First-principles data

formula; case; theory; remark; reaction energy (each species adsorbed separately) [eV]
formation of cyclo[CH2CH2CH2CHCH2CH2CHCH]* and H* from cyclo[CH2CH2CH2CH2CH2CH2CHCH]* on the Si termination of PtSi(011) (lattice constants b < a < c); -; r²SCAN+rVV10//rev-vdW-DF2; not checked against measurements; -0.40
scission of surface-bound Mo(C6H6)(CO) into surface-bound Mo(CO) and C6H6 on Mo(110) predosed with O to 8.0 atoms/nm²; supercell area of 1.12 nm²; optB88-vdW//rev-vdW-DF2; "this method puts whole depositions too far uphill; the layer rearranges into a higher form than its reference, and a lower one may exist"; 0.70